Simulation summary

When Cd4 Hg1 S3 Te2(010) (No. 8) (film thickness 6.5 Å) is calculated with HISS, the theoretical smallest direct gap is 2.611 eV. When a Sn dopant on a Bi site (SnBi) in a sheet of Bi1 Si1 Te3 (25% Sn-doped) is calculated with v2-sregTM, the theoretical widest gap near the Fermi level is 1.041 eV and the theoretical gap between filled and empty levels is 0.000 eV. We ran PBEsol on Pb1 Se9 Sn3 Sr2 (No. 5) and found that its formation energy is -0.7 eV per atom. When Ir1 Nb1 Ta1 Ti1(110) (No. 216) (film thickness 11.2 Å) is calculated with HSE06, the work function is 4.5 eV. We ran r2SCAN on C1 Ge1 Nb1 Zr1(11-20) (No. 164) (film thickness 8.1 Å) and found that its theoretical band gap is 0.0 eV. We ran HISS on the (110) surface of Ca4AgCuN2 (Amm2) (4.3 Å film) (remark: doubtful: it includes the strain energy of another functional's geometry) and found that its surface energy is 1.4 J/m². When Mo4 Ta4 W3(110) (No. 12) (film thickness 8.9 Å) is calculated with SG4, the density of states within about 0.2 eV of the Fermi level is 0.803 states/eV per atom. We ran PBEsol on a Sc dopant on a Hf site (ScHf) (15-fold site) in Hf5 Si3 (No. 193) (3.33% Sc-doped) and found that its density of states within about 0.4 eV of the Fermi level is 0.479 states/eV per atom. We ran M06-2X on Mg1 N4 Si2 Zn1 (No. 82) and found that its theoretical band gap is 7.5 eV. When Al substituting for Pt in NbSnPtS6 (P3m1) (1 in 4) is calculated with r2SCAN+rVV10, the lattice constant a is 3.520 Å, the lattice constant c is 17.10 Å, the mean distance from the doped site to its 6 nearest neighbours is 2.411 Å and the change in volume per atom is -0.888 %. When a neutral O monovacancy (VO) (next to 1 H and 1 S) in gunningite (H2ZnSO5) (vs. pure elements, 36 atoms/cell) is calculated with HSE06, the formation energy is 3.1 eV. When a Ta dopant on a Cu site (TaCu) in wurtzite-stannite Cu2CdSiS4 (sublattice concentration 1/8) is calculated with PBEsol (remark: doubtful: the moment doesn't fit the electron count, so bands are partly filled on this k-mesh), the net spin moment of the cell is 1.778 μB and the largest spin moment on one atom is 0.605 μB. We ran HSEsol on RhPt2Al4 (C2/m) and found that its volume is 15 Å³ per atom. When a H dopant on an O site (HO) (next to 4 La) in La2Sn2O7 pyrochlore (sublattice concentration 1/28) is calculated with r2SCAN+D3(BJ)-ATM, the substitution energy is 6.5 eV. We ran PBEsol on the (100) surface of CaPtSiGe2 (I4mm) (17.4 Å film) and found that its surface energy is 0.9 J/m². When a Br dopant on a B site (Br_B) in AlB2-type VB2 (sublattice concentration 1/16) is calculated with HSE06, the density of states within about 0.4 eV of the Fermi level is 0.302 states/eV per atom. We ran optPBE-vdW on Ba3 Cu2 O6(101) (No. 139) (film thickness 7.7 Å) and found that its density of states within about 0.2 eV of the Fermi level is 0.794 states/eV per atom. When Ge3 Mg1 O8 Zn1 (No. 8) is calculated with HSE06, the theoretical widest gap near the Fermi level is 4.814 eV and the theoretical gap between filled and empty levels is 4.814 eV. We ran r2SCAN on the (100) surface of CoPSe (P21/c) (16.6 Å film) and found that its theoretical smallest direct gap is 0.788 eV. When a Ge dopant on a Zn site (GeZn) in LN-type ZnTiO3 (sublattice concentration 1/8) is calculated with HSE06, the theoretical gap between filled and empty levels is 2.352 eV. When GaAl2N2P (Cm) is calculated with revM06, the theoretical band gap is 2.3 eV. We ran r2SCAN+SOC on an Al dopant on a Sn site (AlSn) in Pd4 Sc1 Sn2 Y1 (No. 166) (sublattice concentration 1/8) and found that its density of states within about 0.4 eV of the Fermi level is 0.465 states/eV per atom. We ran vdW-DF-cx on Ge3 Ru1 Sr1(100) (No. 107) (film thickness 11.1 Å) (remark: doubtful: it includes the strain energy of another functional's geometry) and found that its surface energy is 1.1 J/m². When neutral antisite Au on the Ag sublattice (AuAg) in Ag1 Au2 Sr1 Zn2 (No. 164) (vs. pure elements, 36 atoms/cell) is calculated with vdW-DF2 (remark: doubtful: it includes the strain energy of another functional's geometry), the formation energy is -0.2 eV.